Computed values

At the ωB97M-V//ωB97X-D3(BJ) level, the pre-reaction complex of the gas-phase insertion NbI₅ + SiCl₂ → Nb(SiCl₂I)I₄ (S = 0) (remark: not checked against measurements) shows an enthalpy change from the free reactants at 298 K of -45.5 kJ mol⁻¹.